Calculated properties

Compound	Space group	Case	Method	Result	experiment
LiMgPtSb (lithium magnesium platinum antimonide)	F4̄3m	-	r²SCAN	lattice constant a 6.480 Å; density 8.496 g/cm³; mean distance to the nearest neighbour 2.806 Å	a = 6.308 Å (filled zincblende type)
GeTe₂	P2₁/c	pressure: 3 GPa	r2SCAN+D3(BJ)	lattice constant a 6.763 Å; lattice constant b 8.005 Å; lattice constant c 6.794 Å; density 6.248 g/cm³; mean distance to the nearest neighbour 2.597 Å; shortest distance from Ge to its first shell of neighbours 2.595 Å	-